{"compound": "clean C54-type TiSi₂(001) in comparison with amorphous SiO₂ at a surface OH concentration of 4.1 per nm²", "system": "initial uptake of trichloro(cyclopentadienyl)hafnium with no inhibitor, gas-phase precursor at a pressure of 10 Pa", "method": "transition-state theory on optB88-vdW//r²SCAN+rVV10 (no better than guessing on published processes)", "remark": "r2SCAN+rVV10 missed its lab check on sticking probabilities; first steps on ideal surfaces, not a film's selectivity; one patch of a glass that a learned potential made; the slab has a lower form; this approach missed its lab check on selectivity; uptake on SiO2 may be too low; uptake on TiSi2(001) may be too high", "log10 of the uptake rate on TiSi₂(001) over that on SiO₂ at 150 °C": 0.2, "log10 of the uptake rate on TiSi₂(001) over that on SiO₂ at 250 °C": 1.0, "log10 of the uptake rate on TiSi₂(001) over that on SiO₂ at 350 °C": 1.8}